| crystal | symmetry | system | method | average distance from each atom to its closest neighbor [Å] | vertical distance between the top and bottom atoms [Å] | average interlayer spacing [Å] |
|---|---|---|---|---|---|---|
| trigonal ReSSe | P-3m1, trigonal | sheet, number of layers: 3 | PBE+D3(BJ) | 2.437 | 15.99 | 6.304 |